DFT results

At the DFT-r2SCAN level, Ca3Cu2Pd7 in R-3m shows a real part of the relative permittivity at 633 nm of -8.3 and an Im(ε) at 633 nm of 20.
According to r²SCAN+U, NiO2Te in P1 has a magnetic moment per atom of 0.00 μB/atom.